Calculated properties

In the lab, UIr2 (Fd-3m) shows a band gap of 0 eV (a metal, no gap). Calculations on UIr2 (space group Fd-3m, no. 227) with mBEEF yield a calculated band gap E_g of 0.00 eV.

With PET-OMat-S (machine-learned potential), we obtain for V5CrFe4 (space group P4/mmm, no. 123) (remark: without LO-TO splitting) a highest optical phonon frequency at Γ of 329 cm^-1.